[transition-state theory on RPBE//r2SCAN+rVV10] α-cristobalite SiO2(101) surface with 4.9 single silanol groups/nm², reaction O-AlEt2* + H2O2 → O-AlEt(OOH)* + C2H6 (co-reactant's ligand exchange; following O-H* + AlEt3 → O-AlEt2* + C2H6; the grafted Al is bonded to one O and one OH of the surface), computational cell spanning 1.63 nm^2 (remark: r2SCAN+rVV10 missed its lab check on barriers): log10(k/s⁻¹) from the adsorbed state at 300 °C = 6.5, log10(k/s⁻¹) from the adsorbed state at 400 °C = 7.4